crystal; functional; shortest iridium-iridium bond from adsorbate to surface [angstrom]; Ir–Cl bond length in the adsorbate [angstrom]
IrCl(ads) on Ir(111); rev-vdW-DF2; 2.46; 2.20